DFT results

With PET-MAD-S 1.6 (machine-learned potential), we obtain for gallium substituting for tin (Ga_Sn) (site 2 of 3) in Mg1 Sn5 Te6 (space group C2/m) (1/15 substitution) a ΔE_sub of 0.19 eV.